crystal, space group, theory, remark, energy relative to the composition-weighted average of Al2PAs and Ga2PAs in their Pmc21 forms [meV per atom]
AlGa3P2As2, Pm, LAK, doubtful: it includes the strain energy of another functional's geometry, 1.219
ordered Al0.75Ga0.25P0.5As0.5, No. 6, LAK, doubtful: it includes the strain energy of another functional's geometry, 0.786